DFT results

crystal & system & theory & remark & result \\
\hline
originally bare (010) face of alpha-MoO$_3$ with 5.4 oxygen atoms removed per square nanometer and 2 F put in place of each & reaction O(surface) + 2 HF(g) → 2 F(surface) + H2O(g), 1.29 nm^2 surface supercell & (RPA+rSE)@PBEsol//r²SCAN+rVV10 & not checked against measurements; a rebuilt layer, which a real surface needn't reach; rSE may overbind here; the slab may be too thin & mean reaction energy (from zero up to this coverage) -0.50 eV \\
Si(110) bearing one H per top Si atom, following adsorption of 2.4 HF per nm² & reaction HF(g) → HF(surface, split or whole), 1.25 nm^2 surface supercell & HSE06//r²SCAN+rVV10 & r2SCAN+rVV10 missed its lab check on metals; a rebuilt layer, which a real surface needn't reach & mean reaction energy (from zero up to this coverage) -0.83 eV; mean reaction energy (from 1.6 per nm² up to this coverage) -0.88 eV \\
Ru(0001) slab, initially bare, with S surface coverage of 4.0 atoms per square nanometre & reaction S(g) → S(surface), 0.76 nm^2 surface supercell & r²SCAN+rVV10 & this method missed its lab check & mean reaction energy (from zero up to this coverage) -6.10 eV \\
reorganized amorphous Si$_3$N$_4$ surface with NH$_2$ and NH terminations after displacement of 2.6 NH$_2$ nm⁻² by Cl & reaction NH2(surface) + HCl(g) → Cl(surface) + NH3(g), 1.16 nm^2 surface supercell & rev-vdW-DF2//r²SCAN+rVV10 & not checked against measurements; its edge-sharing tetrahedra may be unusually reactive; one patch of a glass that a learned potential made & mean reaction energy (from zero up to this coverage) -0.42 eV; mean reaction energy (from 1.7 per nm² up to this coverage) -0.29 eV \\
clean amorphous HfO$_2$ surface after O-to-S exchange at 0.8 sites per nm² & reaction O(surface) + H2S(g) → S(surface) + H2O(g), 1.20 nm^2 surface supercell & r²SCAN+rVV10 & not checked against measurements; one patch of a glass that a learned potential made & mean reaction energy (from zero up to this coverage) -0.44 eV \\
Cu(110) slab, initially bare, with H surface coverage of 11.2 atoms per square nanometre & reaction H(g) → H(surface), 0.72 nm^2 surface supercell & r²SCAN+rVV10 & this method missed its lab check & mean reaction energy (from zero up to this coverage) -2.65 eV \\
monolayer MoS2, after replacing 8.6 S per nm² by F & reaction S(surface) + 1/2 F2(g) → F(surface) + 1/2 S2(g), 1.40 nm² cell & r²SCAN+rVV10 & not checked against measurements; a rebuilt layer, which a real surface needn't reach & mean reaction energy (from zero up to this coverage) -0.65 eV \\
initially bare CoSi2(111), ending in a Si-Co-Si trilayer, after adsorbing 8.2 F per nm² & reaction HF(g) → F(surface) + 1/2 H2(g), 1.10 nm^2 surface supercell & r²SCAN+rVV10 & not checked against measurements & mean reaction energy (from zero up to this coverage) -1.64 eV \\
rearranged form of amorphous Al2O3 with OH, after adsorbing 0.9 HCl per nm² & reaction HCl(g) → HCl(surface, split or whole), 1.11 nm² cell & rev-vdW-DF2//r²SCAN+rVV10 & not checked against measurements; a rebuilt layer, which a real surface needn't reach; one patch of a glass that a learned potential made & mean reaction energy (from zero up to this coverage) -1.11 eV \\
fully dehydroxylated, siloxane-bridged α-quartz SiO$_2$(0001) following uptake of 0.7 HCl/nm² on the clean surface & reaction HCl(g) → HCl(surface, split or whole), 1.44 nm^2 surface supercell & HSE06//r²SCAN+rVV10 & not checked against measurements; a rebuilt layer, which a real surface needn't reach & mean reaction energy (from zero up to this coverage) -0.72 eV \\
initially bare bixbyite Y2O3(111), after replacing 0.5 O per nm² by 2 Cl each & reaction O(surface) + Cl2(g) → 2 Cl(surface) + 1/2 O2(g), 1.94 nm² cell & r²SCAN+rVV10 & not checked against measurements & mean reaction energy (from zero up to this coverage) -3.38 eV \\
initially bare RuAl(110), after adsorbing 12.0 N per nm² & reaction 1/2 N2(g) → N(surface), 1.00 nm² cell & RPBE//r²SCAN+rVV10 & r2SCAN+rVV10 missed its lab check; a rebuilt layer, which a real surface needn't reach; r2SCAN+rVV10's magnetism here may be an artefact & mean reaction energy (from zero up to this coverage) 0.08 eV; mean reaction energy (from 8.0 per nm² up to this coverage) 0.05 eV \\
Ir(100) slab, initially bare, with H surface coverage of 10.2 atoms per square nanometre & reaction H(g) → H(surface), 1.18 nm^2 surface supercell & r²SCAN+rVV10 & this method missed its lab check & mean reaction energy (from zero up to this coverage) -3.15 eV \\
initially bare wurtzite ZnO(10$\bar{1}$0) with 3.0 O/nm² each replaced by 2 Br & reaction O(surface) + Br2(g) → 2 Br(surface) + 1/2 O2(g), 1.34 nm^2 surface supercell & rev-vdW-DF2//r²SCAN+rVV10 & not checked against measurements; a rebuilt layer, which a real surface needn't reach & mean reaction energy (from zero up to this coverage) -0.97 eV \\
cubic-phase TaN (100) surface, bare before adsorption, with 7.8 × 10¹⁴ Cl atoms/cm² adsorbed & reaction Cl(g) → Cl(surface), 0.77 nm^2 surface supercell & rev-vdW-DF2//r²SCAN+rVV10 & not checked against measurements; r2SCAN+rVV10's magnetism here may be an artefact; the starting surface has a lower form & mean reaction energy (from zero up to this coverage) -3.95 eV \\
initially bare Si0.5Ge0.5(100), with buckled dimers (p(2×2)), after adsorbing 9.8 F per nm² & reaction 1/2 F2(g) → F(surface), 1.23 nm² cell & rev-vdW-DF2//r²SCAN+rVV10 & r2SCAN+rVV10 missed its lab check on metals; a rebuilt layer, which a real surface needn't reach; one random arrangement of the alloy & mean reaction energy (from zero up to this coverage) -4.26 eV; mean reaction energy (from 8.2 per nm² up to this coverage) -4.18 eV \\
hydroxylated β-Ga$_2$O$_3$(010) surface (5.8 terminal OH nm⁻², 5.8 bridging OH nm⁻²) after substitution of Cl for 0.7 OH nm⁻² & reaction OH(surface) + HCl(g) → Cl(surface) + H2O(g), 1.37 nm^2 surface supercell & HSE06//r²SCAN+rVV10 & not checked against measurements & mean reaction energy (from zero up to this coverage) -0.60 eV \\
hydroxylated rutile SnO2(110), with 4.7 terminal OH and 4.7 bridging OH per nm², after replacing 9.3 OH per nm² by F & reaction OH(surface) + 1/2 F2(g) → F(surface) + 1/2 O2(g) + 1/2 H2(g), 1.29 nm^2 surface supercell & HSE06//r²SCAN+rVV10 & not checked against measurements; sensitive to the slab's thickness & mean reaction energy (from zero up to this coverage) -0.32 eV \\
rearranged form of hydroxylated hexagonal La2O3(0001), with OH, after replacing 2.5 OH per nm² by Cl & reaction OH(surface) + HCl(g) → Cl(surface) + H2O(g), 1.20 nm² cell & HSE06//r²SCAN+rVV10 & not checked against measurements & mean reaction energy (from zero up to this coverage) -1.08 eV; mean reaction energy (from 0.8 per nm² up to this coverage) -0.93 eV \\
clean (110) surface of rutile-phase TiO$_2$ following HF adsorption to a coverage of 3.5 molecules/nm² & reaction HF(g) → HF(surface, split or whole), 1.15 nm^2 surface supercell & RPBE//r²SCAN+rVV10 & not checked against measurements; a rebuilt layer, which a real surface needn't reach; sensitive to the slab's thickness & mean reaction energy (from zero up to this coverage) -0.92 eV; mean reaction energy (from 2.6 per nm² up to this coverage) -0.84 eV \\
Ni(100) slab, initially bare, with N surface coverage of 1.0 atoms per square nanometre & reaction 1/2 N2(g) → N(surface), 0.96 nm^2 surface supercell & r²SCAN+rVV10 & this method missed its lab check; its electronic state is in doubt & mean reaction energy (from zero up to this coverage) -1.19 eV \\
initially bare MgO(100), after replacing 5.7 O per nm² by 2 F each & reaction O(surface) + 2 HF(g) → 2 F(surface) + H2O(g), 1.41 nm² cell & RPBE//r²SCAN+rVV10 & not checked against measurements; a rebuilt layer, which a real surface needn't reach & mean reaction energy (from zero up to this coverage) -1.95 eV; mean reaction energy (from 2.8 per nm² up to this coverage) -2.08 eV \\
OH-terminated a-InGaZnO$_4$ with 6.9 HF/nm² adsorbed (rearranged structure) & reaction HF(g) → HF(surface, split or whole), 1.16 nm^2 surface supercell & r²SCAN+rVV10 & not checked against measurements; a rebuilt layer, which a real surface needn't reach; one patch of a glass that a learned potential made & mean reaction energy (from zero up to this coverage) -1.28 eV; mean reaction energy (from 5.2 per nm² up to this coverage) -1.10 eV \\
TiN(111), with a full layer of O in the places of the next N, after adsorbing 6.5 F per nm² & reaction F(g) → F(surface), 0.93 nm² cell & RPBE//r²SCAN+rVV10 & not checked against measurements; a rebuilt layer, which a real surface needn't reach & mean reaction energy (from zero up to this coverage) -4.43 eV \\
initially bare bixbyite In2O3(111), after replacing 5.1 O per nm² by S & reaction O(surface) + H2S(g) → S(surface) + H2O(g), 1.78 nm^2 surface supercell & RPBE//r²SCAN+rVV10 & not checked against measurements & mean reaction energy (from zero up to this coverage) -0.85 eV; mean reaction energy (from 3.4 per nm² up to this coverage) -0.54 eV \\
Al(111) slab, initially bare, with H surface coverage of 7.3 atoms per square nanometre & reaction 1/2 H2(g) → H(surface), 0.83 nm^2 surface supercell & r²SCAN+rVV10 & this method missed its lab check; a rebuilt layer, which a real surface needn't reach & mean reaction energy (from zero up to this coverage) 0.09 eV; mean reaction energy (from 4.8 per nm² up to this coverage) -0.05 eV \\
initially bare Pt(111), after adsorbing 11.2 I per nm² & reaction HI(g) → I(surface) + 1/2 H2(g), 0.80 nm² cell & rev-vdW-DF2//r²SCAN+rVV10 & r2SCAN+rVV10 missed its lab check; a rebuilt layer, which a real surface needn't reach; r2SCAN+rVV10's magnetism here may be an artefact & mean reaction energy (from zero up to this coverage) -0.94 eV \\
Mo(110) slab, initially bare, with H surface coverage of 1.2 atoms per square nanometre & reaction H(g) → H(surface), 0.84 nm^2 surface supercell & rev-vdW-DF2//r²SCAN+rVV10 & r2SCAN+rVV10 missed its lab check & mean reaction energy (from zero up to this coverage) -3.13 eV \\
H-adsorbed AlN(10$\bar{1}$0) (θ = 2.2 H/nm², initially adsorbate-free surface) & reaction H(g) → H(surface), 0.93 nm^2 surface supercell & HSE06//r²SCAN+rVV10 & not checked against measurements & mean reaction energy (from zero up to this coverage) -3.11 eV \\
Ge(111), with one H on each top Ge atom, after replacing 0.8 H per nm² by I & reaction H(surface) + HI(g) → I(surface) + H2(g), 1.25 nm² cell & rev-vdW-DF2//r²SCAN+rVV10 & r2SCAN+rVV10 missed its lab check on metals & mean reaction energy (from zero up to this coverage) -1.09 eV \\
rearranged form of bare C54-TiSi2(001), after adsorbing 11.5 Cl per nm² & reaction HCl(g) → Cl(surface) + 1/2 H2(g), 1.57 nm^2 surface supercell & rev-vdW-DF2//r²SCAN+rVV10 & not checked against measurements; a rebuilt layer, which a real surface needn't reach & mean reaction energy (from zero up to this coverage) -1.21 eV \\
pristine monoclinic ZrO$_2$($\bar{1}$11) slab after adding 3.0 HBr per nm² as adsorbate & reaction HBr(g) → HBr(surface, split or whole), 1.33 nm^2 surface supercell & RPBE//r²SCAN+rVV10 & not checked against measurements; a rebuilt layer, which a real surface needn't reach & mean reaction energy (from zero up to this coverage) -1.08 eV; mean reaction energy (from 1.5 per nm² up to this coverage) -0.93 eV \\